DFT results

Q: What does ωB97M-V/SMD//B3LYP-D4 with no outer waters give for [Hg(CH2N5)2(H2O)2] (solvent: water) (distorted seesaw, singlet, ligand bound by 2 ring N; ligand, in any protonation state: 5-aminotetrazolate)?
A: The lowest Wiberg bond order from Hg to the ligand's ring N is 0.40 and the highest Wiberg bond order from Hg to the ligand's ring N is 0.41.